HgMn5Br12 (C2/m) by r2SCAN+U+rVV10 → Weiss constant θ 8.8 K